Calculated properties

SnGe₂ in Imma, no. 74, (001) face, 12.0 Å slab, dangling bonds saturated with H | DFT (LDA) | work function: 4.4 eV
LaPt2Ge in Cmcm, (100) surface, 10.2 Å film | r²SCAN+rVV10 | work function: 3.7 eV